Computed values

SiGe (F-43m) with Sb on 3.7% of the Ge sites (8.7×10²⁰ cm⁻³), ordered alloy, periodic array of neutral dopants, at the undoped r2SCAN lattice, no spin-orbit coupling by TASK on r2SCAN geometries (remark: not checked against measurements) -> Fermi level above the conduction band edge (undoped host with as many electrons in jellium) 0.263 eV
Hf–N bond cleavage in Hf(OH)₃-NH₂ (a cluster model of the oxidized hafnium nitride surface) by F⁻ in aqueous solution, 3 additional explicit water molecules, 1 M etchant, pathway in which the metal first binds the incoming group by LC-ωPBE-D3(BJ)/SMD//B3LYP-D4 (remark: this method missed its lab check; the change with temperature is unreliable; the metal has fewer neighbors than in many solids, so may react far more easily than its film; the metal may hold too few waters; ωB97M-V's barriers on metals are below measured ones) -> log10 of the Eyring rate per bond in s⁻¹ (80 °C, 1 mol/L of etchant) 5.6
AlClI₂* dissociation to AlI₂* + Cl* on the IrAl(110) surface exposing both Al and Ir by r2SCAN+rVV10//rev-vdW-DF2 (remark: this method puts whole depositions too far uphill) -> reaction energy (each species adsorbed separately) 0.85 eV
alpha-quartz silicon(IV) oxide in P3₂21, complex formed by B incorporated on the Si sublattice and Mg incorporated on the Si sublattice (B_Si–Mg_Si), charge 0, spin 1/2, about C1 symmetry, nucleus: Si with 4 O at 1.57 to 1.66 Å, 4.27 Å from the atom with the most spin by hybrid DFT (HSE06) (remark: the isotropic part lacks core polarization) -> principal ²⁹Si hyperfine value (smallest in size) -0.34 MHz, principal ²⁹Si hyperfine value (middle in size) -0.35 MHz, principal ²⁹Si hyperfine value (largest in size) -1.11 MHz
one Cu atom on free-standing pristine graphene, at 2% biaxial tension by r2SCAN+rVV10 (remark: this method missed its lab check) -> binding energy (at its deepest site, against the free atom, positive if bound) 0.69 eV, energy relative to the free atom (at the transition state for passing through) 7.53 eV, energy relative to bulk Cu (at its deepest site) 3.44 eV, energy relative to bulk Cu (at the transition state for passing through) 11.66 eV
the aqueous equilibrium [VOF(OH)2] ⇌ [VO2F(OH)]⁻ + H⁺ by r2SCAN-D4/SMD//B3LYP-D4 with no outer waters and a literature proton hydration energy (remark: the same calculation in ωB97M-V/SMD missed its lab check; the method's mean absolute error on like measurements is 4.0 log units) -> pKa at 25 °C -0.3
gaseous SeEtCl, name: chloro(ethyl)selenium by PBE0-D3(BJ)//ωB97X-D3(BJ) (remark: not checked against measurements) -> vertical ionization energy 8.63 eV, adiabatic ionization energy 8.53 eV, vertical electron affinity 0.15 eV, adiabatic electron affinity 1.46 eV, anion vertical detachment energy 2.88 eV
clean W(110) surface, surface W atom (bonded to 10 W, and to 2 C of the adsorbate; 0.2 Å above the adsorbate-free surface's top heavy atom) beside the adsorbed product of the step Ru(dmbd)(CO)3 → Ru(dmbd)(CO)2* + CO* (dmbd = 2,3-dimethylbutadiene), adsorbed at an areal density of 0.88/nm² by PBEsol ΔSCF on r2SCAN+rVV10 geometries (remark: its lab check passed, but had no case like this; the product may have lower forms) -> core-level W 4f7/2 binding energy (from the Fermi level, calibrated to one measured line) 31.43 eV, core-level W 4f7/2 binding-energy shift (relative to the substrate's own line) 0.04 eV
180° DW on (010) in o-Hf₀.₅Zr₀.₅O₂ (Pca21), with the tetragonal pattern reversed and the polar layers shifted by half a cell, cations ordered in planes that alternate along c by r2SCAN+rVV10 (remark: not checked against measurements) -> wall energy 376.4 mJ/m², barrier for the whole wall to move one step (with oxygen staying in its cation tetrahedron) 333.9 mJ/m², change in polarization across the wall (with oxygen staying in its cation tetrahedron) 107.8 μC/cm², expansion across the wall 5 pm
a single Ni adatom on Si(100)-(2×1), with one H on each dimer atom by transition-state theory on PBEsol with r2SCAN+rVV10's prefactor (remark: the same calculation in r2SCAN+rVV10 missed its lab check on barriers; the adatom is metastable, as it's lower once it enters or rearranges the surface; it lies within the top layers, so is no ordinary adatom) -> rate per path of hopping in the second easiest direction (25 °C) 5e-19 s⁻¹, rate per path of hopping in the second easiest direction (100 °C) 8.9e-13 s⁻¹, rate per path of hopping in the second easiest direction (250 °C) 1.2e-05 s⁻¹, rate per path of hopping in the second easiest direction (400 °C) 0.11 s⁻¹
the gas-phase reaction HfCpCl3 + cyclo[OSiH2OSiH2] → Hf(OSiH2OSiH2Cl)CpCl2, second reactant: a molecular model of a siloxane ring of two Si; surface modeled: silica by ωB97M-V//ωB97X-D3(BJ) (remark: not checked against measurements) -> reaction enthalpy at 298 K -129.9 kJ/mol, Gibbs energy of reaction at 100 °C and 1 bar -69.9 kJ/mol, Gibbs energy of reaction at 200 °C and 1 bar -52.1 kJ/mol, Gibbs energy of reaction at 300 °C and 1 bar -34.1 kJ/mol, Gibbs energy of reaction at 400 °C and 1 bar -16.1 kJ/mol
AsMe3 adsorbed on hydroxylated α-Al2O3(0001), with 15.3 bridging OH per nm², 0.73 intact molecules per nm² by r2SCAN+rVV10 (remark: not checked against measurements) -> adsorption energy (negative if bound) -0.51 eV
the gas-phase reaction MoI3 + NH3 → MoI2(NH2) + HI by ωB97M-V//PBE0-D3(BJ) (remark: not checked against measurements) -> reaction enthalpy at 298 K 43.4 kJ/mol, Gibbs energy of reaction at 298 K and 1 bar 41 kJ/mol, Gibbs energy of reaction at 500 K and 1 bar 37 kJ/mol, Gibbs energy of reaction at 700 K and 1 bar 33 kJ/mol
glassy InGaZnO₄, O atom (bonded to 4 In; 3.62 Å from the defect) at an O vacancy (charge 0; the missing O was bonded to 3 In and 1 Ga; nearest metals In at 1.9 Å, In at 2.0 Å, In at 2.5 Å, Ga at 2.5 Å and Ga at 2.9 Å) by DFT (r2SCAN) (remark: not checked against measurements; a learned potential made the glass; with the core hole its sign may differ) -> initial-state O 1s binding-energy shift (relative to its element's mean in the defect-free film) -0.23 eV, initial-state O 1s binding-energy shift (relative to the same atom without the defect) -0.29 eV
m-HfO₂ (-212) twin boundary by hybrid DFT (HSE06) (remark: not checked against measurements; the cut leaves faces that lie above the crystal's plain ones; may depend on the cell's size) -> work of separation 1.80 J/m²
clean Ir(111) surface, N atom (in C6H14NSi; bonded to 2 C and Si) of reacted SiH3(NiPr2) (split into C6H14NSi (on Ir) and 3 × H (on Ir)), adsorbed at an areal density of 0.98/nm² by r2SCAN ΔSCF on r2SCAN+rVV10 geometries (remark: not checked against measurements; other products may be lower) -> core-level N 1s binding-energy shift (relative to N bonded to 2 C and Si in gaseous SiH3(NiPr2), after adding the adsorbate-free surface's work function) -0.14 eV, initial-state part of the N 1s shift (relative to N bonded to 2 C and Si in gaseous SiH3(NiPr2), after adding the adsorbate-free surface's work function) 1.97 eV, final-state (screening) part of the N 1s shift (relative to N bonded to 2 C and Si in gaseous SiH3(NiPr2), after adding the adsorbate-free surface's work function) -2.11 eV